With derived from HSE06 and from an estimate of the branch point (r²SCAN), we obtain for Tl2Ge2O7 (space group P2_1/c) an EBP − E_CBM (shifted) of 1.170 eV.

Calculations on HgCdS2 (space group Pna21) with derived from HSE06 and from an estimate of the branch point (r²SCAN+rVV10) yield an EBP − E_CBM (shifted) of 0.04 eV.